{"compound": "trigonal Tl2Ga2S3Te", "space_group": "P3m1, trigonal", "method": "r2SCAN+D3(BJ)", "remark": "without LO-TO splitting", "highest phonon wavenumber at q = 0 (without LO–TO splitting) [cm⁻¹]": 278}
{"compound": "Cs3FI2", "space_group": "P-3m1", "method": "BLYP", "atomic volume [Å³ per atom]": 51.3}